DFT results

When the etch step (*Si)SiF3 + HCl(g) → *SiH + SiClF3(g) (HCl breaking the last Si-Si back bond; once the site has reacted with 2 F2) on F-Si(111) surface with each top Si atom singly terminated (lateral cell size: 1.15 nm²) is calculated with RPBE//r2SCAN+rVV10 (remark: not checked against measurements; an adsorbed atom starts beneath the surface), the adsorption energy before reaction (negative if bound) is 0.30 eV and the reaction energy (from the separated reactants to the separated products, at the best site found) is -1.93 eV.

When the reaction O-SiMe3* + SiH(NMe2)3 → O-SiH(NMe2)2* + SiMe3(NMe2) (inhibitor's displacement; following O-H* + SiMe3(NMe2) → O-SiMe3* + HNMe2; the grafted Si is bonded to one O of the surface) on alpha-cristobalite SiO2 (101) surface, single silanol coverage 4.9 /nm² (1.63 nm² simulation cell) is calculated with ωB97M-V//r2SCAN+rVV10 (remark: not checked against measurements), the adsorption energy before reaction (negative if bound) is -1.07 eV, the reaction energy (from the separated reactants to the separated products) is -0.02 eV, the reaction energy (from the separated reactants to the separated products, at the best site found) is -0.15 eV, the reaction energy (from the separated reactants to the adsorbed products, before desorption) is -0.57 eV and the desorption energy of the gaseous product is 0.56 eV.